DFT results

amorphous Si2N2O surface with 1.7 NH2/nm², 3.4 OH/nm² and 3.4 NH/nm², etch step (*N)(*O)2Si(OH) + H2O(g) → (*O)2Si(OH)2 + *NH (H2O breaking the Si-N back bond, with a neighbouring group of the surface as the proton's relay), reaction site: Si, initial bonds to O: 1.62, 1.63 and 1.63 Å, to N: 1.71 Å, bond broken: 1.71 Å, cell area: 1.18 nm² by r²SCAN+rVV10 (remark: its edge-sharing tetrahedra may be unusually reactive; one patch of a glass that a learned potential made; one site of one small amorphous model; the surface is metastable, as it has a lower form) => length of the new Si-O bond in the product 1.63 Å, length of the new O-H bond in the product 0.97 Å, length of the new N-H bond in the product 1.00 Å
amorphous SiO2 with a free OH density of 1.4 nm⁻², etch step (*O)2SiF2 + H2O(g) → (*O)SiF2(OH) + *OH (H2O breaking the Si-O back bond; once the site has reacted with 1 HF), central Si with r(Si–F) = 1.58, 1.58 Å and r(Si–O) = 1.59, 1.61 Å before reaction, scissile bond 1.61 Å, A_cell = 1.45 nm² by r²SCAN+rVV10 (remark: one patch of a glass that a learned potential made; one site of one small amorphous model; the surface is metastable, as it has a lower form) => length of the new Si-O bond in the product 1.61 Å, length of the new O-H bond in the product 0.97 Å